Simulation summary

With r2SCAN meta-GGA, we obtain for AuScO2 (P63/mmc, hexagonal) a quadrupole coupling size (O) of 4.69 MHz and a highest NQR line (O) of 1.41 MHz.

Calculations on LaCu2SnSb (P4/nmm, tetragonal) with r2SCAN meta-GGA yield a mean Bader charge (La) of 1.54 e, a mean Bader charge (Cu) of -0.25 e, a mean Bader charge (Sn) of -0.27 e and a mean Bader charge (Sb) of -0.77 e.

Calculations on TiVO3 (P1) with HSE06 hybrid DFT yield a computed least direct gap of 1.18 eV.

Calculations on MgMnZn4 (F-43m) with r2SCAN meta-GGA yield a states at the Fermi level of 0.22 per eV per atom.

Calculations on Tl3VCl6 (P21/c) with r²SCAN+U+rVV10 yield a magnetisation of 0.083 T.

Calculations on Mn3(SeO3)3·H2O (P-1, triclinic) with r²SCAN+U yield a mean electron mass of 13.00 m_e.

With r²SCAN+rVV10, we obtain for C16H8O10Sc2 (I4122, tetragonal) a bulk over shear modulus of 3.84, a longitudinal sound speed of 7.09 km/s, a transverse sound speed of 3.12 km/s, a mean sound speed of 3.52 km/s, a Debye temperature of 383 K and a minimum lattice thermal conductivity of 0.99 W/(m K).

Calculations on W2RuB2 (Immm) with r2SCAN meta-GGA yield an absorption of a small sphere in water (400 to 700 nm) of 11 μm²/μm³ and an absorption of a small sphere in water (700 to 1350 nm) of 3.6 μm²/μm³.

With r²SCAN+U+rVV10, we obtain for Mo3SeCl7 (P3m1) a mean electron mass of 2.00 m_e.

Calculations on BaSnGe (P3m1, trigonal) with r2SCAN meta-GGA yield a nearest neighbours (Sn–Ge) of 2.79 Å and a nearest neighbours (Ba–Ge) of 3.28 Å.

Calculations on WO2 (P42/mnm, tetragonal) with r²SCAN+U yield an absorption of a small sphere in water (400 to 700 nm) of 13 μm²/μm³ and an absorption of a small sphere in water (700 to 1350 nm) of 11 μm²/μm³.

With r2SCAN meta-GGA, we obtain for Na4Ca2SiP4 (Cc) a volume of 22.7 Å³/atom.

Calculations on Sr2Ru2O7 (Fd-3m) with r2SCAN meta-GGA yield a log moment slope with log volume of 0.32 and a hydrostatic bulk modulus of 163 GPa.

Calculations on K2TlNiF6 (R-3, rhombohedral) with r²SCAN+U shifted to the HSE06 gap yield a computed onset above band gap of 0.65 eV, an onset of direct absorption at 10 per μm of 2.56 eV, a direct absorption at 589 nm of 0.00 per μm and an efficiency of an ideal solar cell 0.5 μm thick by direct absorption of 6.1 %.

With r2SCAN meta-GGA, we obtain for Ca2NiIn8 (P4/mmm, tetragonal) an interband ε2 (3 eV) of 9.0 and an interband ε2 (5 eV) of 4.8.

With r2SCAN meta-GGA, we obtain for LaScNi2Sn2 (P-3m1, trigonal) a mean interband ε2 from 800 to 2500 nm of 20.

With r2SCAN meta-GGA, we obtain for HfNi4Rh (F-43m, cubic) a mean Bader basin volume (Hf) of 12.2 Å³, a mean Bader basin volume (Ni) of 11.4 Å³ and a mean Bader basin volume (Rh) of 16.9 Å³.

With r²SCAN shifted to the HSE06 gap, we obtain for K2Li2SiO4 (P-1, triclinic) a refractive index at 589 nm (at 28° from b) of 1.58, a refractive index at 589 nm (at 15° from a) of 1.59 and a refractive index at 589 nm (at 22° from c) of 1.60.

Calculations on LuTe3 (Cmcm, orthorhombic) with r²SCAN+rVV10 yield a bulk modulus of 48 GPa.

Calculations on C10H22N4O10 (C2, monoclinic) with r²SCAN+rVV10 yield an elastic constant (C46) of -0.7 GPa.

With r²SCAN+rVV10, we obtain for HgTl4OSe (P21/m, monoclinic) an electrons per atom (filled shells, Hg 5d) of 9.9, a band centre from the valence band top (filled shells, Hg 5d) of -6.69 eV, an electrons per atom (filled shells, Tl 6s) of 1.7, a band centre from the valence band top (filled shells, Tl 6s) of -4.69 eV, an electrons per atom (filled shells, Tl 6p) of 1.1 and a band centre from the valence band top (filled shells, Tl 6p) of -3.15 eV.

With r²SCAN shifted to the HSE06 gap, we obtain for Ga2SeS2 (Imm2, orthorhombic) a refractive index at 589 nm (along a) of 2.53, a refractive index at 589 nm (along b) of 2.61 and a refractive index at 589 nm (along c) of 2.61.

Calculations on olivine FePO4 (Pnma) with r²SCAN+U yield a mean Bader basin volume (Fe) of 7.9 Å³, a mean Bader basin volume (P) of 2.7 Å³ and a mean Bader basin volume (O) of 14.6 Å³.

Calculations on K2Tl3OsO6 (C2/m, monoclinic) with HSE06 hybrid DFT yield a sizes of the largest moments within atomic spheres (Os) of 0.42 μB.

With r²SCAN+rVV10, we obtain for Tl2IrBr2F4 (C2/m, monoclinic) a site moments (Ir) of 0.51 μB and a site moments (F) of 0.06 μB.

Calculations on NdCoGe3 (I4mm, tetragonal) with r2SCAN meta-GGA yield an interband ε2 (3 eV) of 16 and an interband ε2 (5 eV) of 11.

With r2SCAN meta-GGA, we obtain for CoRhTe6 (R-3, rhombohedral) a unscreened plasma energy of free electrons of 3.33 eV, a least unscreened plasma energy over polarisations of 2.99 eV, a lowest plasmon of 18.27 eV, a plasmonic quality −ε1/ε2 at 633 nm of 0.02, a sunlight absorbed by an opaque piece of 38 % and a daylight through a 10 nm film of 15 %.

Calculations on CrPS (P213, cubic) with r2SCAN meta-GGA yield an energy above hull of 76 meV/atom, a cohesive energy of 3.94 eV/atom and a density of 3.89 g/cm³.

With r2SCAN meta-GGA, we obtain for MgCuP (P-62m, hexagonal) a reflectance (450 nm) of 52 %, a reflectance (550 nm) of 47 %, a reflectance (633 nm) of 43 % and a reflectance (650 nm) of 42 %.

With r2SCAN meta-GGA, we obtain for Y3AgGa3Ge2 (P-62m, hexagonal) a permittivity at 633 nm (ε1) of 6.0 and a permittivity at 633 nm (ε2) of 23.

With r²SCAN+U+rVV10, we obtain for AgMnBrCl6 (C2) a mean Bader basin volume (Ag) of 16.7 Å³, a mean Bader basin volume (Mn) of 9.5 Å³, a mean Bader basin volume (Br) of 33.5 Å³ and a mean Bader basin volume (Cl) of 28.4 Å³.

With r²SCAN+rVV10 shifted to the HSE06 gap, we obtain for Cs3Sr2PaS6 (C2/m, monoclinic) a refractive index at long wavelengths of 2.06, an electronic permittivity of 4.24, a refractive index at 589 nm of 2.14, a birefringence at long wavelengths of 0.019, a birefringence at 589 nm of 0.025 and a Abbe number of 16.